Calculated properties

MoO2 on O-precovered Mo(110) (10.7 O/nm²), 1.12 nm² cell | rev-vdW-DF2 (remark: the layer rearranges into a higher form than its reference, and a lower one may exist; the layer has a lower arrangement that the search missed) | minimum Mo-Mo bond length between adsorbate and surface: 2.56 Å | nearest surface Mo distance from adsorbate O: 2.11 Å | longest Mo-O bond length in the adsorbate: 2.03 Å